According to DFT-r2SCAN, a neutral Au-on-Pd antisite in PdAu2Ag5 in Pbam (32-atom cell, from the pure elements) has an E_f of 0.22 eV.
At the PET-OMat-S (machine-learned potential) level, the neutral K vacancy (V_K) in KAlS2 in C2 (vs. pure elements, 32 atoms/cell) shows an E_f of 2.65 eV.
At the r2SCAN+SOC level, neutral Al on the Au site (Al_Au) in BaAuAl2Ge in I4mm (vs. pure elements, 25 atoms/cell) shows an E_f of 1.42 eV.
According to DFT-r2SCAN, neutral Ti on the Ru site (Ti_Ru) (site 2 of 2) in TiRu3O8 in P2/m (vs. pure elements, 48 atoms/cell) has an E_f of -5.53 eV.
At the DFT-PBEsol level, the neutral P self-interstitial (P_i) in LaRh2P2 in P3_221 (vs. pure elements, 30 atoms/cell) shows an E_f of 1.42 eV.
At the MACE-MPA-0 (machine-learned potential) level, the neutral Sn vacancy (V_Sn) (next to 3 Si and 1 Sn) in SiSn in P2/m (in the tin-rich limit, using a cell of 24 atoms) shows an E_f of 0.53 eV.
According to DFT-r2SCAN, neutral Rh on the Pt site (Rh_Pt) in ScRhPtZn in F-43m (vs. pure elements, 32 atoms/cell) has an E_f of 0.15 eV.
According to PET-MAD-S 1.6+D3(BJ) (machine-learned potential), a neutral Sb vacancy (site 3 of 4) in In3Al3P2Sb4 in P1 (24-atom cell, from the pure elements) has an E_f of 2.29 eV.
At the PET-OMAD-S (machine-learned potential) level, neutral Te on the Hg site (Te_Hg) (next to 2 Se and 2 Te) in Hg2Zn4SeTe5 in Cm (vs. pure elements, 36 atoms/cell) shows an E_f of 1.70 eV.
According to r2SCAN+rVV10, the neutral Ru vacancy (V_Ru) in Ti2RuRh in Fm-3m (vs. pure elements, 32 atoms/cell) has an E_f of 1.99 eV.
At the DFT-r2SCAN level, the neutral K vacancy (V_K) in RbKSe5 in Cm (vs. pure elements, 28 atoms/cell) shows an E_f of 3.03 eV.
According to DFT-PBEsol, a neutral B interstitial in YbSi3 in I4/mmm (64-atom cell, Yb-rich) has an E_f of 1.62 eV.
At the rVV10 level, a neutral Se interstitial in Sn3Ge3Se2Te4 in P1 (24-atom cell, from the pure elements) shows an E_f of 1.49 eV.
According to MS2, a neutral O interstitial defect (O_i) in Mg14NbGa in P-6m2 (vs. pure elements, 32 atoms/cell) (remark: doubtful: it includes the strain energy of another functional's geometry) has an E_f of -4.53 eV.
At the DFT (LDA) level, the neutral Ge vacancy (V_Ge) (site 2 of 6) in Ge3Si in P-1 (in the silicon-rich limit, using a cell of 32 atoms) (remark: doubtful: it includes the strain energy of another functional's geometry) shows an E_f of 2.40 eV.
At the MACE-MPA-0 (machine-learned potential) level, a neutral Li vacancy in NaLiTa2S4 in P-3m1 (72-atom cell, from the pure elements) shows an E_f of 1.48 eV.
According to DFT-r2SCAN, a neutral Zn vacancy (site 4 of 5) in Cd5Zn5S8Se2 in Cm (40-atom cell, from the pure elements) has an E_f of 4.06 eV.
According to DFT-PBEsol, a neutral Zr vacancy (site 3 of 3) in Zr3Ta5C8 in Cm (48-atom cell, from the pure elements) has an E_f of 7.75 eV.
At the MACE-MPA-0 (machine-learned potential) level, neutral Se on the Pt site (Se_Pt) (site 2 of 2) in SnPt4Se10 in P-3m1 (vs. pure elements, 45 atoms/cell) (remark: doubtful: it includes the strain energy of another functional's geometry) shows an E_f of 1.89 eV.
At the vdW-DF-C09 level, a neutral Li interstitial defect (Li_i) in Pt3SeS3Te2 in P3m1 (vs. pure elements, 36 atoms/cell) (remark: doubtful: it includes the strain energy of another functional's geometry) shows an E_f of -0.87 eV.
According to DFT-HSE06, a neutral Al-on-Ca antisite in CaScPt2Al in I-4m2 (25-atom cell, from the pure elements) (remark: doubtful: it includes the strain energy of another functional's geometry) has an E_f of 1.44 eV.
According to DFT-HSE06, neutral Pd on the Nb site (Pd_Nb) in Nb4Pd5 in I4/mmm (in the palladium-rich limit, using a cell of 27 atoms) (remark: doubtful: it includes the strain energy of another functional's geometry) has an E_f of -0.98 eV.
At the DFT (LDA) level, the neutral C self-interstitial (C_i) in Ti3HfCN3 in Amm2 (vs. pure elements, 32 atoms/cell) (remark: doubtful: it includes the strain energy of another functional's geometry) shows an E_f of 4.61 eV.
At the DFT-r2SCAN level, the neutral Rh vacancy (V_Rh) in RuRhGa2 in P4/mmm (vs. pure elements, 32 atoms/cell) shows an E_f of 1.53 eV.
According to DFT-PBEsol, a neutral H interstitial defect (H_i) in Nb6WIr in Amm2 (vs. pure elements, 32 atoms/cell) has an E_f of -0.18 eV.
According to PET-MAD-S 1.6 (machine-learned potential), a neutral C interstitial in Nb5WC3 in P3m1 (36-atom cell, from the pure elements) has an E_f of -1.04 eV.
At the DFT-PBEsol level, the neutral Sc vacancy (V_Sc) (16-fold site) in Sc3Cu2Al7 in C2/m (vs. pure elements, 36 atoms/cell) shows an E_f of 3.00 eV.
At the DFT-HSE06 level, neutral U on the Pt site (U_Pt) (next to 3 Al and 6 U) in UPtAl in P-62m (vs. pure elements, 27 atoms/cell) (remark: doubtful: it includes the strain energy of another functional's geometry) shows an E_f of 4.53 eV.
At the DFT-HSE06 level, a neutral Ta vacancy in Ta2W9Mo in I4/mmm (24-atom cell, from the pure elements) (remark: doubtful: it includes the strain energy of another functional's geometry) shows an E_f of 5.18 eV.
According to DFT-PBEsol, a neutral Co-on-Sc antisite in ScCoCuSn in F-43m (32-atom cell, from the pure elements) has an E_f of 1.98 eV.
According to DFT-r2SCAN, neutral Se on the Te site (Se_Te) in HfTiSe2Te2 in P-3m1 (vs. pure elements, 54 atoms/cell) (remark: doubtful: it includes the strain energy of another functional's geometry) has an E_f of -0.95 eV.
At the DFT-r2SCAN level, the neutral Se vacancy (V_Se) (site 2 of 4) in Cd4ZnSe4Te in Cm (vs. pure elements, 30 atoms/cell) shows an E_f of 2.99 eV.